Compound, Space group, System, Method, Remark, Result, experimental value
Ga5N2P3, #44, -, MACE-MPA-0 (machine-learned potential), -, G_H 42.45 GPa; VRH Young's modulus 108.1 GPa; polycrystalline Poisson's ratio ν (Hill average) 0.274; empirical Vickers hardness estimate 6.410 GPa; polycrystalline longitudinal sound velocity 5.419 km s⁻¹; polycrystalline transverse sound velocity 3.026 km s⁻¹, -
La2Rh3Ni, #166, "Ag_Rh, substituted fraction x = 1/12", r²SCAN, -, a 5.495 Å; c-axis lattice parameter 12.57 Å; avg. dopant–NN distance (12 neighbors) 2.964 Å; relative change in mean atomic volume 1.168 %, -
PdSeI2, #2, "(010) surface plane, t_film = 6.3 Å", MGGAC, -, vacuum work function 5.81 eV, -
Lu5Ir2, #15, "(001) surface plane, t_film = 3.5 Å", HSE, -, vacuum work function 2.65 eV, -
Ti2VIr2CoAl2, #115, "Zn_Al, substituted fraction x = 1/8", r²SCAN, -, average DOS within approximately ±0.4 eV of the Fermi level 0.210 states/eV per atom; DOS spin polarization near E_F 49.87 %; total magnetization of the cell 15.03 Bohr magnetons; highest spin magnetic moment among all atomic sites 2.240 Bohr magnetons, -
Al8As3Sb5, #6, "As_Sb^{×} (site 1 of 4), 64 atoms/cell", SCAN, -, computed maximum bandgap in the neighbourhood of the Fermi energy 1.128 eV; computed ε(lowest unoccupied) − ε(highest occupied) 1.128 eV, -
HfTiMoCo, #216, "(110) surface plane, t_film = 4.4 Å", HSEsol, -, vacuum work function 4.22 eV, -
ScAgZn2, #216, -, r²SCAN, -, atomic volume 16.6 A^3/atom, -
IrIn, #12, "(010) surface plane, t_film = 6.7 Å", LDA, -, vacuum work function 4.84 eV, -
PtGeTe, #29, "(100) surface plane, t_film = 12.5 Å", TPSS, -, computed band gap 0.00 eV, -
wurtzite BP, P63mc, "Sb substituting for B, 1 in 36", HSE, -, computed maximum bandgap in the neighbourhood of the Fermi energy 1.222 eV; computed ε(lowest unoccupied) − ε(highest occupied) 0.000 eV, "undoped BP (zinc blende, F-43m): band gap 2.0 eV"
HfZr2Ga2, #127, "(100) surface plane, t_film = 10.8 Å", r2SCAN+SOC, -, vacuum work function 3.75 eV, -
Bi2In2GaSbSe9, #8, -, HSE06+D3, -, atomic volume 26.8 A^3/atom, -
NaMoF6, #225, "(001) surface plane, t_film = 4.2 Å", CHGNet 0.3.0 (machine-learned potential), -, γ_surf 0.11 J/m², -
Ta4Ru5Zn, #123, -, r²SCAN, -, computed band gap 0.00 eV, -
CdHgZn2S4, I-4, "neutral Cd vacancy, 32-atom cell", GGA-PBEsol, "doubtful: the moment doesn't fit the electron count, so bands are partly filled on this k-mesh", total magnetization of the cell 0.880 Bohr magnetons; highest spin magnetic moment among all atomic sites 0.097 Bohr magnetons, -